{"formula": "bare cubic TaN(100), distorted", "case": "surface Ta atom (bonded to 3 N, and to N of the adsorbate; level with the adsorbate-free surface's top heavy atom) beside reacted NF3 (split into N (on Ta) and 3 × F (on Ta)), coverage 0.65 per nm²", "xc": "r²SCAN+rVV10", "remark": "the thin slab distorts; the surface is metastable, as it has a lower form; other products may be lower", "shortest bond length Ta-N [Å]": 1.99, "longest bond length Ta-N [Å]": 2.05, "bond length Ta-N (to the adsorbate) [Å]": 1.92}
{"formula": "bare Ru(0001)", "case": "reaction [C6H15O3Si]* + Hf(NMe2)4 → NMe2* + [C6H15O3Si]Hf(NMe2)3* (Hf(NMe2)4 = tetrakis(dimethylamido)hafnium) at a full inhibitor layer of trimethoxy(propyl)silane (bound by Si(nPr)(OMe)3 → SiC6H15O3* + ½ H2; 1.9 per nm²), 1.57 nm² cell, gas at 10 Pa", "xc": "transition-state theory on r²SCAN+rVV10", "remark": "not checked against measurements; an unconfirmed saddle; the product can fall back, so it assumes a further step that takes 1 s; with estimated vibrations", "log10 of the net rate per site in s⁻¹, ignoring competing reactions (150 °C)": -19.1, "log10 of the net rate per site in s⁻¹, ignoring competing reactions (250 °C)": -19.2, "log10 of the net rate per site in s⁻¹, ignoring competing reactions (350 °C)": -19.3}
{"formula": "the gas-phase dissociative ionization e⁻ + SnH3Br → SnH3⁺ + Br + 2 e⁻", "xc": "B2GP-PLYP-D3(BJ)//ωB97X-D3(BJ)", "remark": "not checked against measurements", "thermochemical threshold energy at 0 K [eV]": 10.97}
{"formula": "gaseous Si(SiCl3)", "case": "name: (trichlorosilyl)silicon", "xc": "ωB97M-V//ωB97X-D3(BJ)", "Si 3p share of the orbital emptied by vertical ionization [%]": 86, "Cl 3p share of the orbital emptied by vertical ionization [%]": 8, "share of the orbital emptied by vertical ionization that lies outside the free atoms' occupied shells [%]": 6, "root-mean-square radius of the orbital emptied by vertical ionization [Å]": 1.8}
{"formula": "the gas-phase reaction GaBr3(NH3) → GaBr3 + NH3", "xc": "ωB97M(2)//PBE0-D3(BJ)", "remark": "this method missed its lab check", "bond dissociation enthalpy at 298 K [kJ/mol]": 121.1}
{"formula": "monoclinic hafnium(IV) oxide", "sg": "P2_1/c", "case": "Mo_Hf center, most stable configuration of each charge state", "xc": "DFT-HSE06", "remark": "the supercell may bias an open shell's anisotropy; not checked against measurements", "transition level above the valence band top at a hydrostatic volume change of -1.5% (+1/0) [eV]": 2.636, "transition level above the valence band top at a hydrostatic volume change of +1.5% (+1/0) [eV]": 2.575, "transition level above the valence band top at -2% biaxial strain in the (001) plane (+1/0) [eV]": 2.795, "transition level above the valence band top at +2% biaxial strain in the (001) plane (+1/0) [eV]": 2.469, "transition level above the valence band top at -1% strain under uniaxial stress along [100] (+1/0) [eV]": 2.653, "transition level above the valence band top at +1% strain under uniaxial stress along [100] (+1/0) [eV]": 2.541}
{"formula": "a free-standing (10-10) film of 6 cation layers cut from wurtzite (P63mc) AlN", "case": "2×1 cell, with 4 H2O taken up on each face per 31 Å² cell", "xc": "r²SCAN+rVV10", "remark": "not checked against measurements; sensitive to the arrangement of H", "magnitude of the difference between its faces' vacuum levels [eV]": 0.00, "change in ionisation energy from the bare film (from the bulk band edge, mean of both faces) [eV]": 0.78}
{"formula": "NF3 adsorbed on TiN(111), with a full layer of NH in the places of the next N", "case": "coverage 1.08 per nm², intact", "xc": "r²SCAN+rVV10", "remark": "an idealized termination; at best metastable, as a reacted form is lower in r2SCAN+rVV10", "net Bader charge on the adsorbate [e]": -0.02, "work function change on adsorption [eV]": -0.10}